First-principles data

Ir3Ni4 (I4/mmm, no. 139) was studied in HISS, where its density of states within about 0.4 eV of the Fermi level equals 0.696 states/eV per atom.